DFT results

C2H4O2SSe (Pc) / r2SCAN+D3(BJ) (remark: doubtful) / mh* (harmonic average over directions) 1.619 m_0
CaBi2SnO6 (P-6m2) / DFT (PBEsol) / mh* (harmonic average over directions) 1.693 m_0
triclinic C₂₀H₁₆Br₂ (P1̄, no. 2), at a pressure of 1.5 GPa / r2SCAN+D3(BJ)+SOC (remark: doubtful) / mh* (harmonic average over directions) 3.117 m_0
hexagonal Ge₂Bi₂Te₅, biaxially strained by -2.4% in the (0001) plane / r2SCAN+rVV10 / mh* (harmonic average over directions) 0.139 m_0 / strain energy Es 9.727 meV per atom / mean in-plane normal stress in the tension-positive convention -2.102 GPa
monoclinic MgHg₂Te₃ (magnesium mercury telluride) (Cc, no. 9) / revTPSS / mh* (harmonic average over directions) 0.129 m_0
Mg2Hg2ZnS5 (R3m) / DFT (r2SCAN) / mh* (harmonic average over directions) 0.394 m_0
dimorphite (As₄S₃) (Pnma, no. 62), +1% (001) biaxial strain, out-of-plane dimension fixed / mBEEF / mh* (harmonic average over directions) 2.136 m_0
triclinic C₆H₆AlIO₂ (P1̄, no. 2), at a pressure of 1 GPa / rVV10 (remark: doubtful) / mh* (harmonic average over directions) 2.277 m_0